{"formula": "In2Al3AsSb4", "sg": "R3m", "xc": "DFT-r2SCAN", "density [g/cm3]": 4.780, "average nearest-neighbor distance [Å]": 2.642, "a [Å]": 4.411, "lattice parameter c [Å]": 53.97, "average Al-site bond length (4 nearest neighbors) [Å]": 2.667}
{"formula": "In4NP2Sb", "sg": "P3m1", "case": "P3m1 order with 30% unlike pairs", "xc": "DFT-HSE06", "electronic density of states near the Fermi level (within about 0.4 eV) [states/eV per atom]": 0.084}